First-principles data

Compound  Case  Method  Remark  Solute trapping energy at the most stable trap site relative to an interstitial site in bulk Ru, negative if trapped [eV]
O impurity at the (11-22) symmetric tilt boundary with [1-100] tilt axis in hexagonal close-packed Ru  one solute atom per 0.95 nm²  DFT (PBEsol)  the same calculation in r2SCAN missed its lab check  -0.70